{"formula": "Cl6LuTm", "sg": "R-3, No. 148", "xc": "HSE06", "remark": "4f levels left out", "calculated min. direct gap [eV]": 6.42}
{"formula": "Au7Pt", "sg": "Fm-3m, No. 225", "xc": "r2SCAN", "density [g/cc]": 19.00, "energy relative to competing phases [meV/atom]": 4, "cohesive energy [eV per atom]": 3.70, "density of states at the Fermi level [per eV per atom]": 0.26}